DFT results

| formula | symmetry | case | theory | remark | result |
|---|---|---|---|---|---|
| Gd$_{4}$Ca$_{3}$O$_{9}$ | R3 | Na-for-Ca substitution (site 2 of 3), 1 in 6 | HSE06 | - | calculated electronic gap between occupied and empty levels 0.097 eV |
| AlInAsSb | P3m1 | neutral missing Al atom, 36-atom cell | BEEF-vdW | - | calculated electronic gap between occupied and empty levels 0.000 eV |
| laitakarite (Bi4Se3) | R-3m | - | optB86b-vdW | - | calculated electronic gap between occupied and empty levels 0.000 eV |
| Al$_{7}$P$_{3}$AsSb$_{3}$ | R3m | - | WC | - | calculated electronic gap between occupied and empty levels 0.187 eV |
| Ga$_{5}$InAs$_{4}$Sb$_{2}$ | P3m1 | Ge-for-Ga substitution (site 5 of 5), 1 in 15 | HSE06 | - | calculated electronic gap between occupied and empty levels 0.000 eV |
| Sn3Ge8Si | P3m1 | Ga substituting for Si, 1 in 4 | HSE06 | - | calculated electronic gap between occupied and empty levels 0.000 eV |
| Sn$_{2}$CdPbSe$_{4}$ | P$\bar{1}$ | neutral antisite Pb on the Se sublattice (next to 2 Cd, 1 Pb and 3 Sn), 32-atom cell | GAM | - | calculated electronic gap between occupied and empty levels 0.000 eV |
| HfCu$_{3}$Cs$_{2}$F$_{12}$ | R$\bar{3}$m | neutral F interstitial, 36-atom cell | HSE12s | not the ground state | calculated electronic gap between occupied and empty levels 0.054 eV; net μ$_{spin}$ per cell 7 μB; largest single-site spin moment (m$_{max}$) 1.238 μB |